First-principles data

[r2SCAN+rVV10] Sr2P2Se6 in P21/c: elastic stiffness C11 = 46.8 GPa, elastic stiffness C12 = 24.4 GPa, elastic stiffness C13 = 25.4 GPa, elastic stiffness C22 = 45.9 GPa, elastic stiffness C23 = 27.2 GPa, elastic stiffness C33 = 52.5 GPa
[r2SCAN+U] Ba3Sr5MnTi7O24 in Cm: elastic stiffness C44 = 114 GPa, elastic stiffness C55 = 120 GPa, elastic stiffness C66 = 69.5 GPa, elastic stiffness C15 = -7.6 GPa, elastic stiffness C25 = -1.7 GPa, elastic stiffness C35 = -11.8 GPa
[r2SCAN+rVV10] Pb4BiO4(PO4) in P-1: elastic stiffness C24 = 0.9 GPa, elastic stiffness C25 = 2.1 GPa, elastic stiffness C26 = 0.1 GPa, elastic stiffness C34 = 1.1 GPa, elastic stiffness C35 = 2.9 GPa, elastic stiffness C36 = -1.0 GPa
[DFT (r2SCAN)] BaTiTeO6 in P-31c: elastic stiffness C11 = 209 GPa, elastic stiffness C12 = 104 GPa, elastic stiffness C13 = 52.1 GPa, elastic stiffness C33 = 110 GPa, elastic stiffness C44 = 35.2 GPa, elastic stiffness C15 = 17.7 GPa
[DFT (r2SCAN)] La2US5 in Pnma: elastic stiffness C11 = 102 GPa, elastic stiffness C12 = 55.8 GPa, elastic stiffness C13 = 38.8 GPa, elastic stiffness C22 = 147 GPa, elastic stiffness C23 = 52.7 GPa, elastic stiffness C33 = 120 GPa
[DFT (r2SCAN)] Zr3TiBi2 in Immm: elastic stiffness C11 = 127 GPa, elastic stiffness C12 = 81.2 GPa, elastic stiffness C13 = 79.8 GPa, elastic stiffness C22 = 129 GPa, elastic stiffness C23 = 91.8 GPa, elastic stiffness C33 = 181 GPa
[DFT (r2SCAN)] AgSnIrS3 in Cmcm: elastic stiffness C44 = 28.9 GPa, elastic stiffness C55 = 37.1 GPa, elastic stiffness C66 = 21.5 GPa
[DFT (r2SCAN)] Sc4AsTe2Se in P2/m: elastic stiffness C46 = 18.5 GPa